With r²SCAN ΔSCF on r²SCAN+rVV10 geometries, we obtain for a surface N atom (bonded to 3 Si; 3.7 Å below the adsorbate-free surface's top heavy atom) beside reacted CF3COOH (split into C2F3O2 (on Si) and H (on N)) on amorphous Si3N4 bearing 4.3 NH2 groups and 4.3 NH groups per square nanometer (adsorption density 0.86 nm⁻²) (remark: its lab check passed, but had no case like this; one small patch, and a learned potential made the glass; the surface is metastable, as it has a lower form; other products may be lower) a N 1s core-electron binding energy (CEBE) from the adsorbate-free substrate's vacuum level on a scale anchored to one measured line of 401.20 eV, a N 1s binding energy shift relative to the substrate peak of 0.18 eV, a N 1s initial-state shift vs. the substrate line of 0.37 eV and a final-state contribution to the N 1s core-level shift relative to the substrate peak of -0.19 eV.